Computed values

We ran HSE on C4SiTa2Ti (P2/m) (in the unit cell of TiAlTa2C4) and found that its density of states within about 0.2 eV of the Fermi level is 0.263 states/eV per atom.

When BrCl5Hg4I2 (Fmm2) is calculated with HSE06+D3(BJ) (remark: doubtful: it relaxed to a cell whose proportions differ from the given one's by over 8%), the calculated band gap is 2.0 eV.

We ran rVV10 on ClCoF (P2_1/m) and found that its largest spin moment on one atom is 2.551 μB.

When kesterite Ag2S4SnZn (under 2 GPa pressure) is calculated with r2SCAN+rVV10, the calculated smallest direct gap is 1.006 eV.

When Al5P4As (R3m) (on the lattice of Ga5P4As) is calculated with TASK, the calculated band gap is 2.2 eV.

We ran PET-MAD-S 1.6 (machine-learned potential) on AgAsGa2Te2 (I-4m2) and found that its shear modulus (Hill average) is 21.93 GPa, its Young's modulus (Hill average) is 57.42 GPa, its elastic constant C11 is 85.82 GPa, its elastic constant C12 is 21.72 GPa, its elastic constant C13 is 39.65 GPa and its elastic constant C33 is 79.01 GPa.

When BaBr3Cs (I4/mcm) is calculated with HISS, the calculated band gap is 5.9 eV.

When AuCoRh2 (I-4m2) is calculated with AM05, the density of states within about 0.2 eV of the Fermi level is 1.764 states/eV per atom, the mean Fermi velocity is 2.162 10⁵ m/s, the spin polarisation near the Fermi level is -17.65 % and the largest spin moment on one atom is 1.950 μB.